DFT results

[r2SCAN ΔSCF on r2SCAN+rVV10 geometries] bare monoclinic HfO2(001), surface O atom (bonded to 2 Hf, and to Al of the adsorbate; 0.1 Å above the adsorbate-free surface's top heavy atom; O-Hf 1.98 to 2.45 Å, O-adsorbate Al 1.78 Å) beside reacted AlMe3 (split into C2H6Al (on Hf and O) and CH3 (on Hf)), coverage 0.95 per nm² (remark: its lab check passed, but had no case like this; the surface is metastable, as it has a lower form; other products may be lower): core-level O 1s binding energy (from the vacuum level of the adsorbate-free surface, calibrated to one measured line) = 535.65 eV, core-level O 1s binding-energy shift (relative to the substrate's own line) = -0.40 eV, initial-state part of the O 1s shift (relative to the substrate's own line) = -0.72 eV, final-state (screening) part of the O 1s shift (relative to the substrate's own line) = 0.32 eV
[HSE06 ΔSCF on r2SCAN+rVV10 geometries] (101) surface of α-cristobalite SiO2 with a single-silanol density of 4.9 nm⁻², O atom (in CF2O; bonded to C, and to Si of the surface) of reacted COF2 (turned into CHF2O2 (with OH from the slab, on Si)), at a coverage of 0.61/nm² (remark: not checked against measurements; other products may be lower): core-level O 1s binding-energy shift (relative to O bonded to C in gaseous COF2) = -1.70 eV
[LDA on r2SCAN+rVV10 geometries] slab model of the tetragonal Hf0.5Zr0.5O2 (112) surface (P42/nmc, free-standing, 8 cation layers), indices defined for lattice constants 3.6, 3.6, 5.2 Å, hafnium and zirconium occupying alternate planes, double-sided adsorption with 3 HCl per side in a 37 Å² cell (remark: not checked against measurements; it may have no barrier to the lower form; only metastable): surface energy (mean of both faces, relative to the crystal and free HCl at 0 K) = -0.6 J/m², energy relative to the bulk monoclinic (P21/c) phase and free HCl at 0 K = -82.5 meV per cation
[r2SCAN-D4//ωB97X-D3(BJ)] gas-phase reaction Ru(tmm)(CO)2 + Si(OH)(CH3)(OSiH3)2 → RuH(OSi(CH3)(OSiH3)2)(tmm)(CO)2, second reactant: a molecular model of a silanol beside a methyl; surface modeled: a low-k organosilicate; tmm: trimethylenemethane (remark: not checked against measurements; the pair has a much lower bound form, so the molecule may stay on the site instead; a species has a lower, rearranged form; a species is a high-lying triplet, not what would really form): reaction enthalpy at 298 K = 119.9 kJ/mol
[DLPNO-CCSD(T)/CBS//B3LYP-D4 plus ωB97M-V/SMD solvation] silicon–hydrogen bond scission in SiH2F-H on reaction with OH⁻ under aqueous conditions, 3 additional explicit water molecules, 1 M etchant, associative mechanism (remark: this method missed its lab check; the change with temperature is unreliable): log10 of the Eyring rate per bond in s⁻¹ (80 °C, 1 mol/L of etchant) = 3.6
[HSE06] an O vacancy with added N near the interface of amorphous Al2O3 on amorphous InGa3Zn2O8, 1.1 Å into the amorphous InGa3Zn2O8 from interface 1 (remark: one site in one model; not checked against measurements): binding energy (positive if bound) relative to a free N atom (charge 0 before and after) = 4.60 eV
[r2SCAN+rVV10] zincblende GaN with 50% Sc cation substitution, unstressed, disorder represented by a single Ga24Sc24N48 quasirandom cell (remark: not checked against measurements): energy relative to the wurtzite phase = 30.0 meV per formula unit
[transition-state theory on rev-vdW-DF2//r2SCAN+rVV10] bare Ru(0001) surface, (cyclopentadienyl)trimethoxohafnium adsorbed on a full inhibitor layer of acetic acid (bound by AcOH → C2H3O2* + ½ H2; 7.6 per nm²), less one molecule per cell,, supercell area of 1.57 nm² (remark: not checked against measurements; with estimated vibrations): log10 of the rate constant of molecular desorption in s⁻¹ (150 °C) = 12.0
[ωB97M-V/C-PCM//B3LYP-D4] aqueous-phase scission of the tin–oxygen bond in Sn(OH)3-OSn(OH)3 (a molecular model for SnO2) by HF, extra explicit H2O: 2, etchant: 1 mol/L, path: alternative to lowest found, mechanism: metal binds incoming group first (remark: this method missed its lab check; the metal has fewer neighbors than in many solids, so may react far more easily than its film; the metal may hold too few waters; ωB97M-V's barriers on metals are below measured ones; forms with a further bridge, which can be much lower, were left out): Gibbs energy barrier at 25 °C (largest rise from the reactants or any minimum reached first) = 56.1 kJ/mol
[rev-vdW-DF2] nickel monosilicide (NiSi) (Pnma), (1 1 1) facet, outer planes as cut: Ni/Si/Ni/Ni at depths of 0.0/0.2/1.0/1.2 Å, axes: 5.2 × 3.4 × 5.6 Å (remark: not checked against measurements; the surface reconstructs far from this termination): work function = 4.9 eV [observed: NiSi (Pnma): work function = 4.7 eV]
[ωB97X-D3(BJ)] gaseous Mg(O2CH)⁺, singlet, cation of: (formato)magnesium: Hirshfeld charge on the Mg atom = 1.20 e, Hirshfeld charge on the formato ligand = -0.20 e
[r2SCAN] distorted-rutile niobium(IV) oxide (I41/a), substitutional sulfur on the oxygen site (S_O), Wyckoff position 16f, coordinated by 3 Nb at 2.04 Å on average: distance from the S atom to its nearest neighbour, Nb (charge 0) = 2.36 Å, displacement of the S atom from the lattice site (charge 0) = 0.11 Å
[RPBE ΔSCF on r2SCAN+rVV10 geometries] pristine W(110), C atom (bonded to 3 H and S) of intact adsorbed MeSH, at a coverage of 0.88/nm² (remark: not checked against measurements; at best metastable, as a reacted form is lower): core-level C 1s binding-energy shift (relative to C bonded to 3 H and S in gaseous MeSH, after adding the adsorbate-free surface's work function) = -1.86 eV
[r2SCAN] asymmetric 43.2° grain boundary (5 -8 4)/(-10 -2 1) (Σ35) in CsCl-type RuAl (remark: not checked against measurements): grain boundary energy = 1.72 J/m²
[r2SCAN] Tm-doped tetragonal (P42/nmc) ZrO2 with Tm on 18.8% of cation sites and compensating vacancies on 4.69% of O sites, unstressed, disorder represented by a single Zr26Tm6O61 quasirandom cell (remark: the same calculation in r2SCAN+rVV10 missed its lab check; the tetragonal cell is distorted, and is tetragonal only on average; nearer to cubic than to tetragonal): mean static permittivity (at fixed strain) = 31.3, lowest principal static permittivity (at fixed strain) = 28.6, middle principal static permittivity (at fixed strain) = 30.5, highest principal static permittivity (at fixed strain) = 34.6
[LAK ΔSCF on r2SCAN geometries] amorphous InGaZnO4 (cooled at 3 K/ps), O atom (neighbours Ga at 1.90 Å (which has 4 O), In at 2.20 Å (7 O), In at 2.21 Å (6 O), In at 2.57 Å (6 O); 3.27 Å from the defect) at an O vacancy (charge 0; the missing O was bonded to 2 Ga and 1 Zn; nearest metals Ga at 1.4 Å, Zn at 1.4 Å, Ga at 2.1 Å, Zn at 3.5 Å and Zn at 3.6 Å) (remark: not checked against measurements; a learned potential made the glass): core-level O 1s binding-energy shift (relative to its element's mean in the defect-free film) = -0.51 eV